DFT results

Calculations on 2D α-In2Se3-like GaInSe2Te with the bottom-to-top atomic sequence Se-Ga-Te-In-Se (the polar form is the one with its fourfold metal below, uniform polarization reversal at fixed lattice, starting with the fourfold metal below and sixfold above, s is the path length over all atoms) with r2SCAN+rVV10 (remark: not checked against measurements; rough, as the gap is nearly or fully closed) yield a voltage of the top-side vacuum with respect to the bottom-side vacuum at a path length s of 0.34 Å of -1.09 V, a voltage of the top-side vacuum with respect to the bottom-side vacuum at a path length s of 0.68 Å of -1.04 V, a voltage of the top-side vacuum with respect to the bottom-side vacuum at a path length s of 1.02 Å of -0.92 V, a voltage of the top-side vacuum with respect to the bottom-side vacuum at a path length s of 1.36 Å of -0.73 V, a voltage of the top-side vacuum with respect to the bottom-side vacuum at a path length s of 1.69 Å of -0.51 V and a voltage of the top-side vacuum with respect to the bottom-side vacuum at a path length s of 2.04 Å of -0.31 V.
With HSE06 on r2SCAN geometries, we obtain for a Ga atom (bonded to 4 O; 2.80 Å from the defect) at an O vacancy holding one H (charge -1; as H on metal; the missing O was bonded to 1 In, 2 Ga and 1 Zn; nearest metals Ga at 1.5 Å, Zn at 1.7 Å, In at 2.4 Å, Ga at 2.5 Å and Ga at 2.9 Å) in amorphous InGaZnO4 (remark: such values missed their lab check; a learned potential made the glass; it may ionize in a larger cell; metals trap two of the electrons, and in HSE06 such forms are almost never as stable as charge +1) a ⁷¹Ga quadrupolar coupling constant C_Q of -13.8 MHz.
With PBEsol + harmonic transition-state theory on rescaled r2SCAN geometries and vibrations, we obtain for S migration by the interstitial mechanism in TiC (space group Fm-3m) (at rest S takes a site of C and pushes that atom out, under 1 bar of S2, as if the solution stayed dilute and no compound formed) (remark: not checked against measurements; the lowest interstitial has a host atom off its site, which may take a high barrier to reach; in the undisturbed crystal it would dissolve less, bind to vacancies much more strongly and perhaps move faster; a lower path may have been missed; reaching this path from the most stable site may cost more) a log₁₀[Φ/(atoms m⁻¹ s⁻¹)] at 100 °C of -86.4, a log₁₀[Φ/(atoms m⁻¹ s⁻¹)] at 400 °C of -40.1 and a log₁₀[Φ/(atoms m⁻¹ s⁻¹)] at 800 °C of -18.6.
With PBEsol, we obtain for La- and V-codoped o-HfO2 (Pca2₁), La at 9.38% and V at 9.38% of the cation sublattice (stress-free, one quasi-random Hf26La3V3O64 cell) (remark: not checked against measurements; the polar phase is strongly distorted) an a of 5.361 angstrom, a lattice parameter b of 5.044 angstrom and a unit-cell dimension along the c axis of 5.095 angstrom.
Calculations on an In atom (bonded to 1 H at 1.91 Å and 5 O at 2.08 to 2.37 Å; bonded to the added H; 2.6 Å into the amorphous InGaZnO4 from the interface) at an O vacancy with added H (charge +1; 1.0 Å into the amorphous InGaZnO4 from the interface) in a stack of amorphous SiO2 on amorphous InGaZnO4 (model 2) with r2SCAN ΔSCF on HSE06 geometries (remark: atoms' shifts narrowly missed their lab check; one small model of the interface; includes a wider rearrangement of the stack) yield a ΔBE (In 3d, same atom, with defect minus without) of 0.42 eV.
Calculations on a Ge vacancy near the interface of GeO2 on Ge(001) (7.9 Å into the Ge from interface 1, at a site bonded to 4 Ge) with HSE06 (remark: one site in one model) yield a M_tot (spin) for charge state 0 of 0.00 μB and a shortest Ge-Ge distance across the vacancy in charge state 0 of 3.12 angstrom.
Calculations on (001)-oriented polar orthorhombic ZrO2 (space group Pca2_1) between short-circuited titanium-terminated TiN(111) electrodes (10 cation planes thick, rock-salt TiN strained to fit the film, abrupt single-domain model, polarization counted from cubic fluorite, planes counted from the interface that the polarization points away from) with r2SCAN+rVV10 (remark: not checked against measurements) yield a LDOS at E_F (cation plane 1) of 0.23 per eV per cation, a LDOS at E_F (cation plane 2) of 0.018 per eV per cation, a LDOS at E_F (cation plane 3) of 0.0021 per eV per cation, a LDOS at E_F (cation plane 4) of 0.00031 per eV per cation, a LDOS at E_F (cation plane 5) of 0.00052 per eV per cation and a LDOS at E_F (cation plane 6) of 0.0018 per eV per cation.
Calculations on HCOOH adsorbed on bare Al(111) (coverage 0.91 per nm², intact) with r2SCAN+rVV10 yield a shortest bond from adsorbate C to surface Al of 2.09 angstrom, a shortest bond from adsorbate O to surface Al of 1.80 angstrom, a largest Δr(C–O) upon adsorption of 0.215 angstrom, a largest Δr(C–H) upon adsorption of -0.003 angstrom and a largest Δr(O–H) upon adsorption of 0.001 angstrom.
Calculations on the O_P-O_P associate in zinc-blende InP (space group F-43m) (charge +1, spin 1/2, about Cs symmetry, nucleus: P with 4 In at 2.56 Å, 6.53 Å from the atom with the most spin, mean of 2 alike) with PBEsol on HSE06 geometries (remark: this charge is never the stable one) yield a spin-up minus spin-down electron count in the atom's Voronoi cell of 0.013 electrons.
Calculations on an In atom (bonded to 5 O; 3.09 Å from the defect) at interstitial H (charge -1; as H on metal; nearest metals In at 1.9 Å, In at 2.2 Å, Ga at 2.9 Å, Zn at 2.9 Å and In at 3.1 Å) in amorphous multicomponent oxide with In, Ga and Zn cations in a mole ratio of 10:1:1 with LAK on r2SCAN geometries (remark: such values missed their lab check, which had only other elements; a learned potential made the glass; usually not the lowest form at this charge) yield an indium-115 quadrupolar coupling C_Q of 229 MHz.
Calculations on a Si dangling bond (backed by three Si, a centre of the Pb family) near the interface of Si(110)/SiO2 system (0.9 Å into the Si from interface 1, total charge 0, reaction: Si• + HF → Si-F + H) with LC-ωPBE (remark: one path at one site in one model; not checked against measurements) yield a reaction energy ΔE_r with non-interacting reactants and non-interacting products of 0.18 eV.
Calculations on diffusion of interstitial chromium in B2 Zr1 (space group P6/mmm) with PBEsol on r2SCAN geometries (remark: not checked against measurements; may not be converged with the cell's size) yield a solution energy at the highest saddle point, relative to bulk Cr of 10.44 eV.
Calculations on Ti on Hf's site next to a vacancy of Hf in HfSiO4 (space group I41/amd) (charge -2, atom: O with 1 O at 1.49 Å and 1 Si at 1.70 Å, 1.8 Å from the defect) with r²SCAN yield a QTAIM atomic charge of O in the ground state of -0.77 e and a defect-induced change in the Bader charge on oxygen of 0.71 e.
With PBE0-D3(BJ)/SMD//B3LYP-D4, we obtain for Ga–O bond cleavage in Ga(OH)2(H2O)-OGa(OH)2(H2O) (a cluster model of Ga2O3) by HF2⁻ in aqueous solution (3 further explicit waters, etchant at 1 mol/L, a path on which the metal first binds the new group) (remark: this method missed its lab check; includes the metal's uptake of water; the metal may hold too few waters; forms with a further bridge, which can be much lower, were left out) a complexation free energy at 25 °C (reactant complex minus separated reactants) of 1.3 kJ/mol and a ΔG of TS1 for Ga-F bond formation at 25 °C with respect to the separate reactants of 11.9 kJ/mol.
With r²SCAN, we obtain for the point defect Os_Ti in rutile TiO2 (space group P4_2/mnm) (net spin 2 μB at charge 0 and 1 μB at charge -1) (remark: depends on the cell's size; the host also self-traps holes; such barriers missed their lab check, and real ones can be far lower) a classical barrier to hole trapping by the defect in charge state -1, from configuration-coordinate curves of 1.02 eV.
With RPBE on r2SCAN geometries, we obtain for Sc on Ta's site in Ta2N (space group P-31m) (rich limits set by the pure elements or spontaneous vacancies, ignoring other compounds) (remark: not checked against measurements) a Sc impurity formation energy in the Ta-rich limit, referenced to bulk Sc of -0.77 eV and a Sc impurity formation energy in the N-rich limit, referenced to bulk Sc of -1.95 eV.
With harmonic transition-state theory on RPBE//rev-vdW-DF2, we obtain for the reaction chd* → cyclo[CH2CHCHCHCHCH]* + H* on Ir(111) precovered with 3.1 acac per nm² (1.61 nm² cell, acac: acetylacetonate, chd: 1,3-cyclohexadiene) (remark: the layer has a lower arrangement that the search missed; the layer rearranges into a higher form than its reference, and a lower one may exist; the search may have missed a lower arrangement of the layer; may be too fast, as any rise to the separated fragments isn't counted) a log10 of the reactive sticking probability at 300 °C, assuming no blocking by the layer of -33.3.
Calculations on the pair of off-center substitutional F atoms on Ru sites in Ru (space group P6_3/mmc) (96-atom supercell, F–F distance 3.73 Å, site separation 3.79 Å, no common host neighbours, both F coordinated by 3 Ru) with r²SCAN yield a relaxation volume change ΔV_rel on pairing of 0.0 Å³, a maximum displacement d_max of the host atoms of 0.08 angstrom, a F Bader charge of -0.68 e, a distance from fluorine to the closest ruthenium atom (lesser of 2 distinct values) of 2.12 angstrom, a longer of the 2 distinct F–Ru nearest-neighbour distances of 2.16 angstrom and a smallest of the 2 distinct F off-site displacements of 0.72 angstrom.
With r2SCAN on r2SCAN+rVV10 geometries, we obtain for intact adsorbed ZnEt2 on amorphous HfO2 with 6.7 F per nm² (coverage 0.84 per nm²) (remark: one small patch, and a learned potential made the glass; the surface is metastable, as it has a lower form; a bond of the surface opens) a change in the vacuum energy level from the adsorbate-free to the adsorbate-covered surface of -0.25 eV.
Calculations on a Ga atom (bonded to 6 O at 1.85 to 2.13 Å) in amorphous In-Ga oxide (In:Ga = 2:1) (defect-free, quenched sample 3) with r2SCAN with semicore states (remark: such values missed their lab check; a learned potential made the glass) yield a ⁷¹Ga quadrupolar coupling constant C_Q of -13.8 MHz.
Calculations on the aqueous oxidation of the Si-Si bond of Si(AsH2)(SiH3)(OH)-SiH3 (a cluster model of silicon with arsenic) by H2O2 (3 further explicit waters, etchant at 1 mol/L, multistep oxidation) with LC-ωPBE-D3(BJ)/SMD//B3LYP-D4 (remark: this method missed its lab check; the change with temperature is unreliable) yield a common logarithm of the transition-state theory (TST) rate per bond per second in 1 molar etchant at 80 °C of -5.1.
Calculations on lutetium-doped ZrO2, antipolar orthorhombic phase (Pbca), 6.25% of cation sites doped, 1.56% of oxygen sites vacant as compensation (clamped to the polar phase's (111) plane at -2% biaxial strain, in its own lowest orientation, one quasi-random Zr30Lu2O63 cell) with r2SCAN+rVV10 yield a V/N_cation of 33.19 Å³ and a mean biaxial stress (tension positive) of -7.6 GPa.
With r2SCAN+rVV10, we obtain for the reaction GeH3SiH3(g) → GeH3* + SiH3* (dissociative adsorption) at neighbouring atoms of two dimers in one row (bare Si and bare Si) on otherwise hydrogen-covered silicon (001)-(2×1) surface (2.36 nm² cell) (remark: this method missed its lab check on barriers; other bonds change too; the product isn't quite the equation's) an activation energy for the back reaction of 1.16 eV.
Calculations on COOH_ad on the rhodium (111) facet already bearing Cp ligands at a surface density of 1.9 nm⁻² (1.57 nm² cell) with optB88-vdW//rev-vdW-DF2 (remark: the same calculation in rev-vdW-DF2 missed its lab check on clean surfaces) yield a formation energy w.r.t. H2O(g) + CH4(g) + H2(g) of 0.99 eV.